DFT results

With r²SCAN, we obtain for HfGe2N4 in Pbam a net magnetization of 0.0 μ_B/atom.

With r²SCAN+rVV10, we obtain for CdSnSb2 in P2_1/c a density of 6.15 g/cm³, a decomposition energy ΔE_d (compound minus competing phases) of 118 meV per atom, a cohesive energy of 2.51 eV atom⁻¹ and a DOS at the Fermi level of 0.26 per eV per atom.

With r²SCAN+U, we obtain for Mn2IF3 in C2 a largest atom-resolved magnetic moment of 4.03 μB, a μ_0M of 0.00 T and a FM stabilisation energy against the most favourable competing order of -27 meV per magnetic atom.

Calculations on MnZrO3 in Ibca with r²SCAN+U yield a V/N of 13 Å3/atom.

Calculations on Pb3YBiSe3 in Pm-3m (start: HSE06) with G₀W₀@HSE06 with spin-orbit coupling yield an energy margin of the class assignment at the G0W0 level of 0.83 eV.

With r²SCAN+rVV10, we obtain for Bi2O(SeO3)Se in C2/m a net magnetization of 0.0 μ_B/atom.

With r²SCAN, we obtain for Tc3Mn3Sn2 in Amm2 an E_form of 0.0 eV atom⁻¹.

Calculations on Ba3Zr2O6 in I4/mmm with r²SCAN yield a density of 5.96 g/cm³, a decomposition energy ΔE_d (compound minus competing phases) of 102 meV per atom, a cohesive energy of 6.31 eV atom⁻¹ and a DOS at the Fermi level of 0.10 per eV per atom.

Calculations on a (001)-oriented surface of Co2SiB in P2_1 with r²SCAN yield a work function φ of 4.9 eV.

Calculations on PdGa2Te4 in I4/m (no spin) with r²SCAN+rVV10 yield an E_form of -0.4 eV atom⁻¹.

Calculations on calcium carbodiimide (CaCN2) in R-3m with G₀W₀@r²SCAN yield a G0W0-corrected r2SCAN minimum direct band gap of 6.61 eV and a r2SCAN-based G0W0 direct–fundamental gap difference of 0.68 eV.

Calculations on Cu2MgSiTe4 in I-4 with r²SCAN+rVV10 yield a density of 5.22 g/cm³, a decomposition energy ΔE_d (compound minus competing phases) of 39 meV per atom and a cohesive energy of 3.42 eV atom⁻¹.